Computed values

crystal & symmetry & system & theory & remark & result \\
\hline
MnZnSi & P4/nmm & - & SevenNet-0 (machine-learned potential) & not the ground state & Hill-averaged shear modulus GH 19.76 GPa; E_Hill 55.46 GPa; second-order elastic constant C11 117.9 GPa; second-order elastic constant C12 60.07 GPa; second-order elastic constant C13 91.86 GPa; second-order elastic constant C33 203.9 GPa \\
Al3PSb2 & I-4m2 & (001)-plane biaxial strain: -3% & TASK & - & theoretical minimum direct energy gap 1.716 eV \\